crystal  symmetry  theory  splitting of the top two valence bands [eV]
TmPaN2Se  I4mm  r2SCAN meta-GGA  0.00
KLuS2  P6_3/mmc  r²SCAN+rVV10  0.00